With harmonic transition-state theory on RPBE//rev-vdW-DF2, we obtain for the reaction AlH(N(CH3)2)2* → Al(N(CH3)2)2* + H* on Al/Ni-terminated NiAl(110) a log10 of the forward rate constant in s⁻¹ (200 °C) of 13.0, a log10 of the forward rate constant in s⁻¹ (300 °C) of 13.1, a log10 of the forward rate constant in s⁻¹ (400 °C) of 13.1, a log10 of the backward rate constant in s⁻¹ (300 °C, per site at unit coverages) of 11.7 and a log10 of the reaction probability per collision from the gas (300 °C) of 0.0.
With harmonic transition-state theory on RPBE//rev-vdW-DF2, we obtain for *CH4 → *CH3 + *H on CoSi2(111) (Si-terminated) (remark: the barrier may be too low, as DFT didn't follow the whole path) a log10 of the forward rate constant in s⁻¹ (200 °C) of -6.2, a log10 of the forward rate constant in s⁻¹ (300 °C) of -3.5, a log10 of the forward rate constant in s⁻¹ (400 °C) of -1.6, a log10 of the backward rate constant in s⁻¹ (300 °C, per site at unit coverages) of 0.5 and a log10 of the reaction probability per collision from the gas (300 °C) of -16.1.
With harmonic transition-state theory on optB88-vdW//rev-vdW-DF2, we obtain for the reaction CH3CH(CH2)OH* → CH2CH(CH2)OH* + H* on Ir(111) (remark: the same calculation in rev-vdW-DF2 missed its lab check on barriers) a log10 of the forward rate constant in s⁻¹ (200 °C) of 6.2, a log10 of the forward rate constant in s⁻¹ (300 °C) of 7.3, a log10 of the forward rate constant in s⁻¹ (400 °C) of 8.0 and a log10 of the backward rate constant in s⁻¹ (300 °C, per site at unit coverages) of 4.8.
Calculations on the dissociation of adsorbed Ta(HI)NI to adsorbed TaNI and HI on N-terminated ε-TaN(10-11) with harmonic transition-state theory on rev-vdW-DF2 (remark: this method missed its lab check on barriers) yield a log10 of the forward rate constant in s⁻¹ (200 °C) of 9.2, a log10 of the forward rate constant in s⁻¹ (300 °C) of 9.7, a log10 of the forward rate constant in s⁻¹ (400 °C) of 10.0 and a log10 of the backward rate constant in s⁻¹ (300 °C, per site at unit coverages) of 7.7.
With harmonic transition-state theory on optB88-vdW//rev-vdW-DF2, we obtain for the reaction Ta((CH3)3CN)(N(CH3)2)3* → Ta(CH3C(CH2)(CH3)N)(N(CH3)2)3* + H* on Si-terminated TaSi2(10-12) (remark: the same calculation in rev-vdW-DF2 missed its lab check on barriers) a log10 of the forward rate constant in s⁻¹ (200 °C) of -3.5, a log10 of the forward rate constant in s⁻¹ (300 °C) of -0.9, a log10 of the forward rate constant in s⁻¹ (400 °C) of 1.0, a log10 of the backward rate constant in s⁻¹ (300 °C, per site at unit coverages) of -3.0 and a log10 of the reaction probability per collision from the gas (300 °C) of -3.0.
With harmonic transition-state theory on RPBE//rev-vdW-DF2, we obtain for CNH2(a) → NH2(a) + C(a) on a tetragonal MoSi2(112) slab terminated by Si a log10 of the forward rate constant in s⁻¹ (200 °C) of 0.5, a log10 of the forward rate constant in s⁻¹ (300 °C) of 2.6 and a log10 of the forward rate constant in s⁻¹ (400 °C) of 4.0.
With harmonic transition-state theory on RPBE//rev-vdW-DF2, we obtain for the surface reaction Ta(C2H5)(CH3)3Cl_ads → Ta(CH3)3Cl_ads + C2H5_ads on Al3Ta(110), Al termination a log10 of the forward rate constant in s⁻¹ (200 °C) of 9.1, a log10 of the forward rate constant in s⁻¹ (300 °C) of 9.7, a log10 of the forward rate constant in s⁻¹ (400 °C) of 10.1 and a log10 of the backward rate constant in s⁻¹ (300 °C, per site at unit coverages) of -3.6.
Calculations on CH3N(C)CHCH2N(CH2)CH2* dissociation into CH3N(C)CHCH2* and CH2NCH2* on the Al/Co-terminated CoAl(110) surface with harmonic transition-state theory on optB88-vdW//rev-vdW-DF2 (remark: the same calculation in rev-vdW-DF2 missed its lab check on barriers) yield a log10 of the forward rate constant in s⁻¹ (200 °C) of 5.0, a log10 of the forward rate constant in s⁻¹ (300 °C) of 6.5, a log10 of the forward rate constant in s⁻¹ (400 °C) of 7.6 and a log10 of the backward rate constant in s⁻¹ (300 °C, per site at unit coverages) of -1.0.
With harmonic transition-state theory on optB88-vdW//rev-vdW-DF2, we obtain for the elementary step BH2* + * → BH* + H* on Ru(10-11) (remark: the same calculation in rev-vdW-DF2 missed its lab check on barriers) a log10 of the forward rate constant in s⁻¹ (200 °C) of 12.5, a log10 of the forward rate constant in s⁻¹ (300 °C) of 12.6, a log10 of the forward rate constant in s⁻¹ (400 °C) of 12.7 and a log10 of the backward rate constant in s⁻¹ (300 °C, per site at unit coverages) of 8.9.
With harmonic transition-state theory on rev-vdW-DF2, we obtain for the surface step Al(CH3)3F* + RhF5* → Al(CH3)2F* + Rh(CH3)F5* on the Al/Rh-terminated (110) face of RhAl (remark: this method missed its lab check on barriers; only an estimate, as no saddle converged; further bonds break past the saddle) a log10 of the forward rate constant in s⁻¹ (200 °C, per site at unit coverages) of -3.8, a log10 of the forward rate constant in s⁻¹ (300 °C, per site at unit coverages) of -0.9, a log10 of the forward rate constant in s⁻¹ (400 °C, per site at unit coverages) of 1.2 and a log10 of the backward rate constant in s⁻¹ (300 °C, per site at unit coverages) of 4.5.
Calculations on the reaction Zn(N(CH3)2)(C2H5)* → Zn(N(CH3)2)* + C2H5* on W(110) with harmonic transition-state theory on RPBE//rev-vdW-DF2 yield a log10 of the forward rate constant in s⁻¹ (200 °C) of 3.8, a log10 of the forward rate constant in s⁻¹ (300 °C) of 5.1, a log10 of the forward rate constant in s⁻¹ (400 °C) of 6.0, a log10 of the backward rate constant in s⁻¹ (300 °C, per site at unit coverages) of 3.1 and a log10 of the reaction probability per collision from the gas (300 °C) of -1.2.
Calculations on cyclo[CH(CH2CH3)CH2CH2CH2CH2CH2]* + * → cyclo[C(CH2CH3)CH2CH2CH2CH2CH2]* + H* over Mo(110) with harmonic transition-state theory on r2SCAN+rVV10//rev-vdW-DF2 (remark: the same calculation in rev-vdW-DF2 missed its lab check on barriers) yield a log10 of the forward rate constant in s⁻¹ (200 °C) of 3.3, a log10 of the forward rate constant in s⁻¹ (300 °C) of 4.8, a log10 of the forward rate constant in s⁻¹ (400 °C) of 5.9, a log10 of the backward rate constant in s⁻¹ (300 °C, per site at unit coverages) of 2.8 and a log10 of the reaction probability per collision from the gas (300 °C) of -3.1.
With harmonic transition-state theory on RPBE//rev-vdW-DF2, we obtain for the reaction AlH3(N(CH3)3)* → AlH2(N(CH3)3)* + H* on Al-terminated θ-CuAl2(001) precovered with 1.1 dmap per nm² (1.83 nm² cell, dmap: 1-dimethylamino-2-propoxide) (remark: the surface itself rearranges; may be too fast, as any rise to the separated fragments isn't counted) a log10 of the forward rate constant in s⁻¹ (200 °C) of 7.8, a log10 of the forward rate constant in s⁻¹ (300 °C) of 8.8, a log10 of the forward rate constant in s⁻¹ (400 °C) of 9.5 and a log10 of the reaction probability per collision from the gas (300 °C, if the layer doesn't block it) of -2.2.
Calculations on *MoF5 → *MoF4 + *F on Mo5Si3(110) (Si-terminated) with harmonic transition-state theory on RPBE//rev-vdW-DF2 (remark: it probably has a faster way to split) yield a log10 of the forward rate constant in s⁻¹ (200 °C) of 12.8, a log10 of the forward rate constant in s⁻¹ (300 °C) of 12.8, a log10 of the forward rate constant in s⁻¹ (400 °C) of 12.8, a log10 of the backward rate constant in s⁻¹ (300 °C, per site at unit coverages) of 8.9 and a log10 of the reaction probability per collision from the gas (300 °C) of 0.0.
With harmonic transition-state theory on r2SCAN+rVV10//rev-vdW-DF2, we obtain for *CH2CH → *CH2C + *H on RuAl(100) (Al-terminated) (remark: the same calculation in rev-vdW-DF2 missed its lab check on barriers) a log10 of the forward rate constant in s⁻¹ (200 °C) of 2.3, a log10 of the forward rate constant in s⁻¹ (300 °C) of 3.9, a log10 of the forward rate constant in s⁻¹ (400 °C) of 5.0 and a log10 of the backward rate constant in s⁻¹ (300 °C, per site at unit coverages) of 10.8.
With harmonic transition-state theory on RPBE//rev-vdW-DF2, we obtain for the fragmentation of SiH3N(C(CH3)(NCH(CH3)2))(CH(CH3)2) adsorbed on Co(0001) into the surface species SiH3 and N,N'-diisopropylacetamidinate (iPr-amd: N,N'-diisopropylacetamidinate) (remark: the path may rise further; it probably has a faster way to split; only an estimate, as no saddle converged; further bonds break past the saddle; the reactant is unbound in this method, so this means little) a log10 of the forward rate constant in s⁻¹ (200 °C) of 1.8, a log10 of the forward rate constant in s⁻¹ (300 °C) of 3.4 and a log10 of the forward rate constant in s⁻¹ (400 °C) of 4.6.
Calculations on the reaction CCN* → C2* + N* on Rh(111) with harmonic transition-state theory on RPBE//rev-vdW-DF2 yield a log10 of the forward rate constant in s⁻¹ (200 °C) of -14.0, a log10 of the forward rate constant in s⁻¹ (300 °C) of -9.5, a log10 of the forward rate constant in s⁻¹ (400 °C) of -6.3 and a log10 of the backward rate constant in s⁻¹ (300 °C, per site at unit coverages) of -2.9.
Calculations on the reaction Mo(NH)(PF3)3* → Mo(PF3)3* + NH* on Mo/N-terminated β-Mo2N(001) with harmonic transition-state theory on optB88-vdW//rev-vdW-DF2 (remark: the same calculation in rev-vdW-DF2 missed its lab check on barriers) yield a log10 of the forward rate constant in s⁻¹ (200 °C) of 7.9, a log10 of the forward rate constant in s⁻¹ (300 °C) of 8.9, a log10 of the forward rate constant in s⁻¹ (400 °C) of 9.6 and a log10 of the backward rate constant in s⁻¹ (300 °C, per site at unit coverages) of 8.3.
Calculations on the elementary step CCCHCHCHCO* + * → CCHCHCHCC* + O* on Cu(111) with harmonic transition-state theory on rev-vdW-DF2 (remark: this method missed its lab check on barriers) yield a log10 of the forward rate constant in s⁻¹ (200 °C) of -1.2, a log10 of the forward rate constant in s⁻¹ (300 °C) of 0.9, a log10 of the forward rate constant in s⁻¹ (400 °C) of 2.3 and a log10 of the backward rate constant in s⁻¹ (300 °C, per site at unit coverages) of 5.2.
With harmonic transition-state theory on r2SCAN+rVV10//rev-vdW-DF2, we obtain for the reaction Al(CH3CH(CH2)CH3)3F* → Al(CH3CH(CH2)CH3)3* + F* on Al-terminated γ-TiAl(110) (remark: the same calculation in rev-vdW-DF2 missed its lab check on barriers; only an estimate, as no saddle converged; the slab's lower magnetic state isn't used) a log10 of the forward rate constant in s⁻¹ (200 °C) of -0.2, a log10 of the forward rate constant in s⁻¹ (300 °C) of 2.1, a log10 of the forward rate constant in s⁻¹ (400 °C) of 3.7 and a log10 of the backward rate constant in s⁻¹ (300 °C, per site at unit coverages) of 8.0.
With harmonic transition-state theory on RPBE//rev-vdW-DF2, we obtain for the reaction between adsorbed PtF and adsorbed H giving adsorbed Pt and adsorbed HF on Si-terminated PtSi(011) (indexed with b < a < c) a log10 of the forward rate constant in s⁻¹ (200 °C, per site at unit coverages) of -4.3, a log10 of the forward rate constant in s⁻¹ (300 °C, per site at unit coverages) of -1.4, a log10 of the forward rate constant in s⁻¹ (400 °C, per site at unit coverages) of 0.6 and a log10 of the backward rate constant in s⁻¹ (300 °C, per site at unit coverages) of 5.8.
With harmonic transition-state theory on r2SCAN+rVV10//rev-vdW-DF2, we obtain for *SiHI2 → *SiHI + *I on NbSi2(10-12) (Si-terminated) (remark: the same calculation in rev-vdW-DF2 missed its lab check on barriers; no saddle, as the path falls straight to the products) a log10 of the forward rate constant in s⁻¹ (200 °C) of 12.7, a log10 of the forward rate constant in s⁻¹ (300 °C) of 12.6, a log10 of the forward rate constant in s⁻¹ (400 °C) of 12.5 and a log10 of the backward rate constant in s⁻¹ (300 °C, per site at unit coverages) of 4.4.
Calculations on the breakup of surface-bound SiIOC(CH3)(CHC(CH3)(O)) into surface-bound acac and SiI fragments on the IrSi(011) slab terminated by silicon (bulk cell edges b < a < c) (acac: acetylacetonate) with harmonic transition-state theory on optB88-vdW//rev-vdW-DF2 (remark: the same calculation in rev-vdW-DF2 missed its lab check on barriers; a much lower path may exist) yield a log10 of the forward rate constant in s⁻¹ (200 °C) of 1.8, a log10 of the forward rate constant in s⁻¹ (300 °C) of 4.0 and a log10 of the forward rate constant in s⁻¹ (400 °C) of 5.6.
With harmonic transition-state theory on rev-vdW-DF2, we obtain for the reaction Si2H6* + F* → SiH3SiH2* + HF* on Si-terminated C49-TiSi2(021) (axes a < c < b) (remark: this method missed its lab check on barriers; a lower path, on which other bonds change too, may exist) a log10 of the forward rate constant in s⁻¹ (200 °C, per site at unit coverages) of -1.0, a log10 of the forward rate constant in s⁻¹ (300 °C, per site at unit coverages) of 1.5, a log10 of the forward rate constant in s⁻¹ (400 °C, per site at unit coverages) of 3.2 and a log10 of the backward rate constant in s⁻¹ (300 °C, per site at unit coverages) of 4.4.